Calculated properties

compound  case  theory  remark  result
splitting of chemisorbed Ru(CH2CCH2) into a ruthenium adatom and adsorbed CH2CCH2 on Ru(0001)  -  RPBE//rev-vdW-DF2  this method puts whole depositions too far uphill  ΔrE for separately adsorbed species -0.09 eV
dissociative ionization of gas-phase CHFI by electron impact to give CHI⁺ + F + 2e⁻  -  ωB97M-V//ωB97X-D3(BJ)  not checked against measurements  thermochemical threshold at 0 K 13.48 eV
dissociation of adsorbed COOH into adsorbed CO2 and adsorbed H on the Ru/Si-terminated (110) surface of CsCl-type RuSi  -  harmonic transition-state theory on rev-vdW-DF2  this method missed its lab check on barriers  log10(kf/s⁻¹) at 200 °C 3.7; log10(kf/s⁻¹) at 300 °C 5.3; log10(kf/s⁻¹) at 400 °C 6.5; log₁₀(k_−1/s⁻¹), reverse step, per site with θ = 1 for each reacting adsorbate, T = 300 °C 2.3
gaseous Si2H5(NiPr2)⁺  doublet, cation of: (diisopropylamino)disilane  ωB97X-D3(BJ)  -  zero-point energy 6.518 eV
the gas-phase ion-pair formation e⁻ + iPrCpH → C8H11⁺ (SMILES C[C](C)C1=CC=CC1) + H⁻ + e⁻  parent molecule: 1-isopropylcyclopentadiene  B2GP-PLYP-D3(BJ)//ωB97X-D3(BJ)  not checked against measurements  thermochemical threshold at 0 K 8.91 eV
capacitor at V = 0 (film: wurtzite Al0.67Sc0.33N (0001), both electrodes: TiN (111) with Ti termination)  16-cation-layer monodomain film, minority cations ordered in zigzag chains, sharp interfaces, NaCl-type TiN electrodes strained to the film lattice, layer index increasing in the direction of the polarization  r²SCAN+rVV10  not checked against measurements; the electrode is strained by up to 5.6%  average Bader charge of the cations in cation plane 7 2.23 e; average Bader charge of the cations in cation plane 8 2.23 e; average Bader charge of the cations in cation plane 9 2.23 e; average Bader charge of the cations in cation plane 10 2.23 e; average Bader charge of the cations in cation plane 11 2.23 e; average Bader charge of the cations in cation plane 12 2.23 e
CH3CCH* → CH3CC* + H* on the Si-terminated NbSi2(10-12) surface  -  optB88-vdW//rev-vdW-DF2  not checked against measurements  ΔrE for separately adsorbed species -0.14 eV
OH-terminated amorphous Al2O3 (7.2 OH nm⁻²)  reaction O-H* + GaCl3 → O-GaCl2* + HCl, 1.11 nm² supercell, gas pressure 10 Pa  transition-state theory on r²SCAN+rVV10  this method missed its lab check on sticking probabilities; includes a surface proton's move; one patch of a glass that a learned potential made; other bonds change too; the saddle covers only part of the step; the slab has a lower form; with estimated vibrations  log10(r_net / s⁻¹) per site at 150 °C, competing reactions neglected -3.6; log10(r_net / s⁻¹) per site at 250 °C, competing reactions neglected -0.6; log10(r_net / s⁻¹) per site at 350 °C, competing reactions neglected 1.4; log10(r_net / s⁻¹) per site at 450 °C, competing reactions neglected 2.8